Computed values

Within BEEF-vdW (VASP, free layers: 2, k points: 12, layers: 4), O2 on O-covered Mo(110) (θO = 1/2 ML) is found to have an O2 dissociation barrier height of 0.00 eV, a dissociative adsorption energy of O2 of -6.33 eV and a WF before O2 adsorption of 5.55 eV.
O2 on a monolayer of Pd on Ru(0001), bare was studied in the mean of r2SCAN and BEEF-vdW, where its O2 dissociation barrier height equals 0.62 eV, its dissociative adsorption energy of O2 equals -1.09 eV and its WF before O2 adsorption equals 5.12 eV.
Within BEEF-vdW (VASP, free layers: 2, k points: 12, layers: 4), O2 on a clean Rh monolayer on Pt(111) is found to have an O2 dissociation barrier height of 0.00 eV, a dissociative adsorption energy of O2 of -4.33 eV and a WF before O2 adsorption of 5.39 eV.
O2 on a clean Pd monolayer on Pt(111) was studied in BEEF-vdW (VASP), where its O2 dissociation barrier height equals 0.12 eV, its dissociative adsorption energy of O2 equals -1.96 eV and its WF before O2 adsorption equals 5.32 eV.
O2 on the Rh(111) surface strained by -2% with 1/4 monolayer of preadsorbed oxygen was studied in HSE06 (VASP, layers: 4), where its O2 dissociation barrier height equals 0.00 eV, its dissociative adsorption energy of O2 equals -2.45 eV and its WF before O2 adsorption equals 6.03 eV.
the O2/Zr(0001) system without coadsorbates was studied in the mean of r2SCAN and BEEF-vdW, where its O2 dissociation barrier height equals 0.00 eV, its dissociative adsorption energy of O2 equals -12.04 eV and its WF before O2 adsorption equals 4.28 eV.
Within BEEF-vdW (Quantum ESPRESSO), O2 on O-covered Re(0001) (θO = 1/4 ML) is found to have an O2 dissociation barrier height of 0.00 eV and a dissociative adsorption energy of O2 of -6.77 eV.
O2 on a Rh monolayer on Ir(111) with 1/2 ML of preadsorbed O was studied in the mean of r2SCAN and BEEF-vdW, where its O2 dissociation barrier height equals 0.34 eV, its dissociative adsorption energy of O2 equals -1.83 eV and its WF before O2 adsorption equals 6.39 eV.
O2 on the Pt(111) surface strained by +2% with 1/4 monolayer of preadsorbed oxygen was studied in the mean of r2SCAN and BEEF-vdW, where its O2 dissociation barrier height equals 0.29 eV, its dissociative adsorption energy of O2 equals -1.35 eV and its WF before O2 adsorption equals 5.88 eV.
Within PET-MAD (a learned potential), the O2/Os(0001) system without coadsorbates is found to have an O2 dissociation barrier height of 0.00 eV and a dissociative adsorption energy of O2 of -6.87 eV.
Within BEEF-vdW (Quantum ESPRESSO, free layers: 2, k points: 12, layers: 4), O2 on a Pt monolayer on Ru(0001) with 1/4 ML of preadsorbed O is found to have an O2 dissociation barrier height of 1.17 eV, a dissociative adsorption energy of O2 of 0.68 eV and a WF before O2 adsorption of 6.28 eV.
Within BEEF-vdW (VASP, free layers: 2, k points: 12, layers: 4), O2 on O-covered Ru(0001) (θO = 3/4 ML) is found to have an O2 dissociation barrier height of 0.43 eV, a dissociative adsorption energy of O2 of -2.62 eV and a WF before O2 adsorption of 6.69 eV.